Calculated properties

Calculations on GaI (Cmcm) with r²SCAN+rVV10 yield a density of 5.20 g/cm³, an energy above competing phases of 69 meV/atom and a cohesive energy of 2.54 eV/atom.

Calculations on the lithium mercury phosphide Li₄HgP₂ (R3m) with r2SCAN meta-GGA yield a density of 4.42 g/cm³, an energy above competing phases of 24 meV/atom and a cohesive energy of 2.54 eV/atom.

Calculations on NH4In2I3 (Cmm2) with rev-vdW-DF2 yield a density of 4.63 g/cm³.

With r2SCAN meta-GGA, we obtain for BaPt₂Ga₂ intermetallic (P2₁/c) a density of 9.67 g/cm³, an energy above competing phases of -57 meV/atom, a cohesive energy of 4.74 eV/atom and a states at Fermi level of 0.38 per eV per atom.

With DFT (PBEsol), we obtain for BaCuZnP2 (I-4m2) a density of 5.67 g/cm³ and a states at Fermi level of 0.40 per eV per atom.

Calculations on the cesium bismuth sulfide CsBi₃S₅ (Pnma) with r²SCAN+rVV10 yield a density of 5.86 g/cm³, an energy above competing phases of 24 meV/atom and a cohesive energy of 3.31 eV/atom.

Calculations on the barium magnesium molybdenum nitride Ba₂MgMoN₄ (P3₁21) with r2SCAN meta-GGA yield a density of 5.09 g/cm³, an energy above competing phases of -9 meV/atom and a cohesive energy of 4.89 eV/atom.

With r²SCAN+D4, we obtain for HfSe₂S (P2₁/m) a density of 6.78 g/cm³ and an energy above competing phases of -3 meV/atom.